DFT results

* a-InGaZnO4 cooled at a rate of 3 × 10¹² K/s, Zn atom (bonded to 5 O; 2.27 Å from the defect) at interstitial H (charge +1; as a hydroxyl; nearest metals Zn at 2.3 Å, In at 2.7 Å, In at 2.7 Å, In at 2.8 Å and Zn at 3.0 Å): r²SCAN (remark: such values missed their lab check; a learned potential made the glass) electric quadrupole interaction constant C_Q(⁶⁷Zn) -19.3 MHz, asymmetry parameter η of the electric field gradient tensor 0.28